DFT results

When the interface of Ge₀.₀₆₂₅Si₀.₉₃₇₅ with Ge₀.₀₉₃₇₅Si₀.₉₀₆₂₅ grown on Ge(001) is calculated with HSE06 + spin-orbit coupling, the conduction band offset ΔEc (positive if lower in Ge0.0625Si0.9375) is 0.0267 eV, the valence band offset ΔEv (positive if lower in Ge0.09375Si0.90625) is -0.0144 eV, the calculated Eg(Si₀.₉₃₇₅Ge₀.₀₆₂₅) is 0.468 eV and the calculated Eg(Si₀.₉₀₆₂₅Ge₀.₀₉₃₇₅) is 0.481 eV.
We ran a dielectric-dependent hybrid + spin-orbit coupling on the interface of Na₀.₅K₀.₅TaO₃ with PbSnO₃ grown on Ba₀.₅Pb₀.₅TiO₃(001) (remark: this method failed a lab check: barrier for electrons) and found that its conduction band offset ΔEc (positive if lower in Na0.5K0.5TaO3) is -0.0903 eV.